First-principles data

r²SCAN run on hexagonal V2InC (P6_3/mmc, No. 194), under biaxial strain of +1.5% in the (0001) plane finished: lattice constant a = 3.054 angstrom, unit cell dimension c = 13.37 angstrom, crystal density = 7.032 g/cm³, ⟨dNN⟩ = 2.258 angstrom, shortest In–X distance (X in the first shell) = 2.910 angstrom, largest In–ligand distance in the first coordination shell = 3.054 angstrom
PBE run on tetragonal HfZrO4 (P-4m2, No. 115) (remark: without LO-TO splitting) finished: highest-frequency Γ mode without LO–TO splitting = 642 cm-1